Computed values

CHF3 adsorbate on the clean (0001) surface of titanium, coverage 0.84 per nm², intact / r²SCAN+rVV10 (remark: the slab's magnetism is unchecked; the slab's magnetism is probably much exaggerated) / surface distortion energy 0.03 eV / deformation energy of the adsorbate 0.02 eV / E_int between the deformed adsorbate and surface -0.25 eV / nonlocal dispersion component of E_ads -0.15 eV / change in zero-point energy upon adsorption 0.01 eV / maximum harmonic frequency of the adsorbate 3082 cm^-1
one Sn atom on a free-standing 1H-TaS2 sheet with an isolated Ta vacancy / RPBE on rev-vdW-DF2 geometries (remark: not checked against measurements; a trap on the path costs more to leave; leaving the opening costs more) / energy barrier for passing through the monolayer from the landing site 0.62 eV
amorphous In-Ga-Zn oxide (In:Ga:Zn = 1:2:1), O atom (bonded to 2 Ga and 1 Zn; 2.61 Å from the defect) at interstitial H (charge -1; as a hydroxyl; nearest metals Zn at 2.3 Å, Ga at 2.4 Å, Zn at 2.9 Å, In at 2.9 Å and Ga at 3.0 Å) / DFT (r2SCAN) (remark: not checked against measurements; a learned potential made the glass; metals trap two of the electrons, and in HSE06 such forms are almost never as stable as charge +1; includes a lasting rearrangement of the glass; without the cell's charged background, about 0.2 eV higher per unit of positive charge; with the core hole its sign may differ) / O 1s binding energy shift in the initial-state approximation, relative to the O mean in the pristine film 0.29 eV / O 1s binding energy shift in the initial-state approximation, relative to the same atom without the defect 0.08 eV
O vacancy in a stack of amorphous HfO2 sandwiched between TaN(001) electrodes, 3.8 Å from the electrode's outer plane at interface 1, in the amorphous HfO2, at a site bonded to 3 Hf, 8.0×10¹³ per cm² / DFT (r2SCAN) (remark: one site in one model) / ΔN_Bader of the electrode due to the defect (positive for electrons gained) 0.02 / shortest distance across the vacancy, Hf-Hf 3.09 Å